Simulation summary

According to r2SCAN with HSE06 band edges, Rh deposited on AlGaSb2(001) (remark: this method failed a lab check: a barrier's change between two contacts on one III–V crystal; this method failed a lab check: a barrier's change between two nitrides or other such compounds on Si or Ge) has an n-type Schottky barrier of 0.59 eV and a p-type Schottky barrier of 0.26 eV.
At the r2SCAN+rVV10 with HSE06 band edges level, ZrTe3(001) on an InSe(0001) (P63/mmc) substrate (remark: this method failed a lab check: a barrier's change between two metals on one substrate) shows an n-type Schottky barrier of 0.61 eV and a p-type Schottky barrier of 0.51 eV.
At the r2SCAN+rVV10 with HSE06 band edges level, I4/mcm CuAl2(101) on I-42d CuGaS2(101) (remark: this method failed a lab check: a barrier's change between two metals on one substrate) shows an n-type Schottky barrier of 0.76 eV and a p-type Schottky barrier of 1.42 eV.
According to r2SCAN with HSE06 band edges, NiBi2 deposited on 6H-SiC(0001) (remark: this method failed its lab check) has an n-type Schottky barrier of 1.08 eV and a p-type Schottky barrier of 1.83 eV.
According to r2SCAN with HSE06 band edges, RuGa deposited on diamond(111) (remark: this method failed its lab check) has an n-type Schottky barrier of 3.92 eV and a p-type Schottky barrier of 1.37 eV.
According to r2SCAN+rVV10 with HSE06 band edges, a Nb(100) contact to 1L-WSi2N4 (remark: the sheet didn't stay whole; this method failed a lab check: a barrier's change between two contacts, against spectra) has an n-type Schottky barrier of 0.806 eV and a p-type Schottky barrier of 1.888 eV.
According to r2SCAN with HSE06 band edges, WN deposited on AlN(10-10) (remark: this method failed its lab check) has an n-type Schottky barrier of 2.45 eV and a p-type Schottky barrier of 3.16 eV.
At the r2SCAN with HSE06 band edges level, Pt3Ga deposited on SiGe(001) (remark: this method failed its lab check) shows an n-type Schottky barrier of 0.68 eV and a p-type Schottky barrier of 0.36 eV.
At the r2SCAN+rVV10 with HSE06 band edges level, YMg(110) on a Gd2O3(110) substrate (remark: this method failed a lab check: a barrier's change between two metals on one substrate; 4f levels left out) shows an n-type Schottky barrier of 0.93 eV and a p-type Schottky barrier of 4.46 eV.
At the r2SCAN with HSE06 band edges level, Ni3Sb deposited on 6H-SiC(000-1) (remark: this method failed its lab check) shows an n-type Schottky barrier of 0.90 eV and a p-type Schottky barrier of 2.01 eV.
At the r2SCAN+rVV10 with HSE06 band edges level, a Li(110) coating on LiF(001) shows an n-type Schottky barrier of 3.63 eV.
At the r2SCAN with HSE06 band edges level, InBi deposited on Si(110) (remark: this method failed its lab check) shows an n-type Schottky barrier of 0.70 eV and a p-type Schottky barrier of 0.41 eV.
According to r2SCAN+rVV10 with HSE06 band edges, Pd4S(001) on a tetragonal ZrO2(001) substrate (remark: this method failed a lab check: a barrier's change between two metals on one substrate) has an n-type Schottky barrier of 1.73 eV and a p-type Schottky barrier of 3.96 eV.
According to r2SCAN with HSE06 band edges, Ni2Si on Si(001), with segregated Sb (remark: this method failed its lab check) has an n-type Schottky barrier of 0.33 eV and a p-type Schottky barrier of 0.79 eV.
At the HSE level, interfacial Al occupying an Ga-or-In site in the TiN(001)/In0.5Ga0.5As(001) contact (1.44 x 10^14 cm^-2) (remark: the Fermi level reaches a band edge; an idealized interface; the same calculation in r2SCAN failed its lab check on Si and Ge) shows an electron Schottky barrier height of -0.23 eV and a p-type SBH of 0.86 eV.
At the r2SCAN with HSE06 band edges level, CaSn3 deposited on ZnTe(001) (remark: this method failed its lab check) shows an n-type Schottky barrier of 0.30 eV and a p-type Schottky barrier of 1.66 eV.